Simulation summary

(10-10)-oriented Zr6CN2 surface (P-31m), 14.7 Å film
functional: r²SCAN+SOC
WF: 3.05 eV

BaIrRhB2 (I-4m2), (100) surface, 3.9 Å film
functional: r²SCAN+SOC
WF: 4.40 eV

(010)-oriented Zn3CuAg2 surface (Cmmm), 12.6 Å film
functional: WC
WF: 4.52 eV

MgPtPdAl (F-43m), (110) surface, 8.7 Å film
functional: r²SCAN+SOC
WF: 4.49 eV

Pt3Cu (R-3m), (10-10) surface, 6.3 Å film
functional: PBEsol
WF: 5.63 eV

Ni3Co2As2, (010) surface slab, about 11 Å thick (on the ordered crystal's own axes), with Ru for the outermost Co
functional: LDA
WF: 4.52 eV

(100)-oriented Cu2GdGe2 surface (I4/mmm), 4.0 Å film
functional: r2SCAN
WF: 4.23 eV

(100)-oriented Sn3Pt7 surface (C2/m), 15.2 Å film
functional: N12
WF: 4.15 eV

(110)-oriented Ga4Ir5Nb surface (P4/mmm), 6.2 Å film
functional: HSE06
WF: 4.86 eV

Pd8GaGe2 (Immm), (001) surface, 5.8 Å film
functional: r2SCAN
WF: 4.99 eV

(11-20)-oriented VTa2C2 surface (R-3m), 4.6 Å film
functional: PBEsol
WF: 3.82 eV

(110)-oriented TaTiMg surface (P4/nmm), 9.2 Å film
functional: r2SCAN
WF: 4.17 eV

(10-10)-oriented Cu2Pd6Ge surface (P-62m), 18.8 Å film
functional: PBEsol
WF: 4.93 eV

Ti2PdCu2 (P4/nmm), (110) surface, 9.0 Å film
functional: r2SCAN
WF: 4.49 eV

(110)-oriented Al5Ni2PtCo2 surface (P4/mmm), 6.0 Å film
functional: r²SCAN+rVV10
WF: 4.98 eV

V2TiC2, (11-20) surface slab, about 7 Å thick (on the ordered crystal's own axes), with Mo for the outermost Ti
functional: PBEsol
WF: 3.97 eV

(110)-oriented RuMnNbTi surface (F-43m), 4.3 Å film
functional: r2SCAN
remark: doubtful
WF: 4.32 eV

Nb2PdTe6, Sn_Nb center in a sheet, 1 in 6
functional: HSE06
remark: doubtful
WF: 4.95 eV

(100)-oriented Pd6MnV2 surface (C2/m), 8.1 Å film
functional: TM
WF: 4.14 eV

(11-20)-oriented AlPtMn surface (P63/mmc), 4.3 Å film
functional: PBEsol
WF: 4.79 eV

(110)-oriented GaIrGe2 surface (Cmcm), 7.1 Å film
functional: r²SCAN+SOC
WF: 4.48 eV

(001)-oriented MoW8Nb2 surface (C2/m), 6.8 Å film
functional: HSE06
WF: 3.82 eV

MgPt5Pd2 (I4/mmm), (100) surface, 5.8 Å film
functional: BEEF-vdW
WF: 5.29 eV

(0001)-oriented Zr4Mg3 surface (P63/m), 9.9 Å film
functional: HSE06
WF: 4.05 eV